Computed values

crystal & symmetry & method & formation energy per atom [eV per atom] \\
\hline
Cu2PdRhSc4 & R-3m & DFT (r2SCAN) & -0.62 \\
RbCu2(SO4)2(OH)·H2O & Cm & r²SCAN+U & -1.43 \\
NaBiIn2Br6 & P21/c & r²SCAN+rVV10 & -0.97 \\
Cs4H2IBr & P2/m & r²SCAN+rVV10 & -1.06 \\
BiIn2Au7 & Cmmm & DFT (r2SCAN) & -0.04 \\
PtNdGe2 & Immm & DFT (r2SCAN) & -0.97 \\
OsTm2B6 & Pbam & DFT (r2SCAN) & -0.79 \\
AlMgCa2 & Fm-3m & DFT (r2SCAN) & -0.17 \\
BiAu2Ca & Amm2 & DFT (r2SCAN) & -0.51 \\
Li3AlMo2O14As2 & P-1 & DFT (r2SCAN) & -2.10 \\
Al4ZnLa5 & P4/mmm & DFT (r2SCAN) & -0.37 \\
PdMgLa & Pnma & DFT (r2SCAN) & -0.65 \\
AlMo2V2 & C2/m & DFT (r2SCAN) & -0.16 \\
C10H8N14Zn & P-1 & r²SCAN+rVV10 & 0.21 \\
NaSr2BiS4 & Imma & r²SCAN+rVV10 & -1.65 \\
YbRhSn & P-62m & DFT (r2SCAN) & -0.81 \\
Ca2LaIn3 & Cmmm & DFT (r2SCAN) & -0.60 \\
K3Mg2Br7 & Cmmm & r²SCAN+rVV10 & -1.79 \\
Zn2Pt4Pd & R-3m & DFT (r2SCAN) & -0.35 \\
TbSb3S6 & P21/m & r²SCAN+rVV10 & -0.85 \\
La3IrPd & P-1 & DFT (r2SCAN) & -0.69 \\
Mg2ZrTaN4 & P2/m & DFT (r2SCAN) & -1.43 \\
IrCoY2Si4 & Amm2 & DFT (r2SCAN) & -0.87 \\
PdSr3As4 & Immm & r²SCAN+rVV10 & -1.05 \\